Calculations on VNbCr₂O₈ in P2/m (with the lattice vectors of Ti₂NbVO₈) with HSE06 hybrid DFT (remark: doubtful: the run may have ended in a false, metastable or unconverged electronic or spin state) yield a largest atomic spin magnetic moment of 2.669 Bohr magnetons.
Calculations on RhK₂CsO₂ in I4/mmm ((001) in-plane biaxial strain of +2%) with r2SCAN meta-GGA yield a largest atomic spin magnetic moment of 1.397 Bohr magnetons, an E_strain of 2.591 meV per atom and an average in-plane stress (tensile positive) of 0.984 GPa.
With HSE06 hybrid DFT, we obtain for Bi₂RuKO₆ in R3 a largest atomic spin magnetic moment of 2.054 Bohr magnetons.
With HLE17, we obtain for FeRbO₆I in P312 (at 10 GPa) a largest atomic spin magnetic moment of 1.919 Bohr magnetons.
With MGGAC, we obtain for Ca2RhZnO6 in C2/m (at 5 GPa) a largest atomic spin magnetic moment of 1.532 Bohr magnetons.
With DFT-LDA, we obtain for CsScMnCl6 in P312 (on the lattice of CsScMnBr6) a largest atomic spin magnetic moment of 4.547 Bohr magnetons.
Calculations on MnH12TeO9 in R3 (at 3 GPa) with PBEsol+U yield a largest atomic spin magnetic moment of 4.674 Bohr magnetons.
With OFR2, we obtain for NiTiGe in P6̄m2 (with the lattice vectors of TiIrGe) (remark: doubtful) a largest atomic spin magnetic moment of 0.001 Bohr magnetons.